Simulation summary

beta-Si₃N₄, at 8 GPa | DFT-PBEsol | lattice constant a 7.545 Å | lattice constant c 2.884 Å | density 3.277 g/cm³ | mean distance to the nearest neighbour 1.719 Å | shortest distance from Si to its first shell of neighbours 1.717 Å | longest distance from Si to its first shell of neighbours 1.725 Å; vs experiment: Si3N4 (β, P63/m) at ambient pressure: a = 7.59, c = 2.9 Å, density = 3.1 g/cm³ (ceramic, hot-pressed)
cubic perovskite CaTiO₃ | GW (G0W0@PBE) | calculated smallest direct gap 3.877 eV; vs experiment: CaTiO3 (orthorhombic perovskite, Pnma): smallest direct gap = 3.5 eV (Gamma-Gamma, approximate)